DFT results

r2SCAN meta-GGA run on La4Pd3Rh [P-1, no. 2], ordered P1 structure with 25% unlike-atom pairs finished: heat of formation = -0.85 eV/atom
DFT-LDA run on Sr2Ti2O5 [Pmmm] (remark: doubtful: it includes the strain energy of another functional's geometry) finished: heat of formation = -3.44 eV/atom
DFT (PBEsol) run on Fe3In [Fm-3m] finished: heat of formation = 0.19 eV/atom
HSE06 hybrid DFT run on Sc5Zn4Al [P4/mmm, no. 123] finished: heat of formation = -0.43 eV/atom
DFT (PBEsol) run on BaCaAsH [P63mc] finished: heat of formation = -0.92 eV/atom
optB88-vdW run on Hf3PtCu2Zn3 [P-62m, no. 189] (remark: doubtful: it includes the strain energy of another functional's geometry) finished: heat of formation = -0.37 eV/atom
r2SCAN meta-GGA run on Rb4KNaBi2 [P-6m2, no. 187] finished: heat of formation = -0.49 eV/atom
rev-vdW-DF2 run on Pd6Te [R-3m] (remark: doubtful: it includes the strain energy of another functional's geometry) finished: heat of formation = -0.11 eV/atom
N12 run on BiAs7Te12 [Pm, no. 6] (remark: doubtful: it includes the strain energy of another functional's geometry) finished: heat of formation = 0.00 eV/atom
MACE-MPA-0 (machine-learned potential) run on ordered Sn1.5Si1.5C4 [R3m, no. 160] finished: heat of formation = 0.65 eV/atom
HSE06 hybrid DFT run on Pt2Zn [P6_3/mmc, no. 194] finished: heat of formation = -0.44 eV/atom
HSE06 hybrid DFT run on BaSrFeSbO6 [F-43m, no. 216] (remark: doubtful: it includes the strain energy of another functional's geometry) finished: heat of formation = -2.27 eV/atom
revTPSS run on ScLiAlSn [Pmmm, no. 47] (remark: doubtful: it includes the strain energy of another functional's geometry) finished: heat of formation = -0.49 eV/atom
MS-B86bl run on TiV2C2 [Immm, no. 71] finished: heat of formation = -0.67 eV/atom
r2SCAN+rVV10 run on Li4Co7O16 [P2_1, no. 4] finished: heat of formation = -1.40 eV/atom
DFT (PBEsol) run on Nb4Fe2NiPtSn4 [I-4, no. 82] finished: heat of formation = -0.37 eV/atom
DFT-LDA run on WMoCo3Al3 [Pmm2, no. 25] (remark: doubtful: it includes the strain energy of another functional's geometry) finished: heat of formation = -0.08 eV/atom
DFT-LDA run on Sr3Sb2P [P-62m, no. 189] (remark: doubtful: it includes the strain energy of another functional's geometry) finished: heat of formation = -1.01 eV/atom
DFT (PBEsol) run on Ba2AuN [R3m] finished: heat of formation = -0.58 eV/atom
SCAN run on LiMgFeO3 [Imm2, no. 44] (remark: doubtful: it includes the strain energy of another functional's geometry) finished: heat of formation = -2.33 eV/atom
PET-OMat-S (machine-learned potential) run on Pb4Hg3S6Se [R3m, no. 160] finished: heat of formation = -0.26 eV/atom
MACE-MPA-0 (machine-learned potential) run on ordered Hf0.25Ti0.75Se2 [C2/m, no. 12] finished: heat of formation = -1.02 eV/atom
r2SCAN meta-GGA run on EuNiGa6 [P4/mmm, no. 123] finished: heat of formation = -0.46 eV/atom
HSE06 hybrid DFT run on HfAu5 [Cmmm, no. 65] (remark: doubtful: it includes the strain energy of another functional's geometry) finished: heat of formation = -0.25 eV/atom
MACE-MPA-0 (machine-learned potential) run on In5P2As2Sb [C2, no. 5] finished: heat of formation = -0.21 eV/atom
WC run on ordered In0.6Al0.4N [R-3m, no. 166] finished: heat of formation = -0.51 eV/atom
HSE06+D3(BJ) run on TaW3Se7Te [P3m1, no. 156] (remark: doubtful: it includes the strain energy of another functional's geometry) finished: heat of formation = -0.59 eV/atom
r2SCAN meta-GGA run on Ni8Sn3 [C2/m, no. 12] finished: heat of formation = -0.08 eV/atom
SCAN run on Mg3HgTeSe3 [Imm2, no. 44] (remark: doubtful: it includes the strain energy of another functional's geometry) finished: heat of formation = -1.02 eV/atom
r2SCAN meta-GGA run on InGaP2 [P3m1] finished: heat of formation = -0.40 eV/atom
optB86b-vdW run on Sc4Ag2CuAl [R-3m] (remark: doubtful: it includes the strain energy of another functional's geometry) finished: heat of formation = -0.33 eV/atom
DFT (PBEsol) run on Hf4Fe3Co [Pmmm, no. 47] finished: heat of formation = -0.38 eV/atom